Computed values

formula  system  theory  remark  ¹⁷O quadrupolar coupling constant C_Q [MHz]  EFG asymmetry parameter η
amorphous InGaZnO₄  O atom (bonded to 2 Ga and 1 Zn at 1.80 to 1.92 Å), no defects, quench #1  r²SCAN  such values missed their lab check; a learned potential made the glass  3.73  0.19